Calculated properties

When BaYPt2P2 (11-20) (space group P-3m1) (8.2 Å slab) is calculated with HSE06 hybrid DFT, the calculated E_g is 0.00 eV. When MgSc2Sn2 (100) (space group P4/mbm) (3.7 Å slab) is calculated with HSE06 hybrid DFT, the calculated E_g is 0.00 eV. We ran HISS on CaHgBr2 (space group R-3m) and found that its calculated E_g is 4.01 eV. We ran DFT (PBEsol) on MgYHgTl (space group Imm2) and found that its calculated E_g is 0.00 eV. When the (010) surface of LaTl5Te4 (space group C2/m) (4.6 Å film) is calculated with HSE06 hybrid DFT, the calculated E_g is 1.99 eV. When CuAgCdI4 (space group C2) is calculated with GFN1-xTB (tight binding), the calculated E_g is 2.69 eV. We ran HSE06 hybrid DFT on CuZrF6 (space group C2/m) (remark: doubtful) and found that its calculated E_g is 4.43 eV. When a film with its surfaces parallel to the (100) planes of Mg2Ag2In (around 8 Å in thickness, indices relative to the ordered structure's axes, outermost Ag exchanged for Au) is calculated with HISS, the calculated E_g is 0.00 eV. We ran HSE06 hybrid DFT on the (11-20) surface of LaPtBi (space group P63mc) (9.4 Å film) and found that its calculated E_g is 0.62 eV. When a (100) film of BaPt2Ga2 (about 9 Å thick, with Sn for the outermost Ga) is calculated with HSE06 hybrid DFT, the calculated E_g is 0.00 eV. When Ru4FeGa5 (110) (space group P4/mmm) (4.2 Å slab) is calculated with HSE06 hybrid DFT, the calculated E_g is 0.00 eV. When SrZn2As2 (101) (space group I4/mmm) (11.5 Å slab) is calculated with HSE06 hybrid DFT, the calculated E_g is 1.35 eV.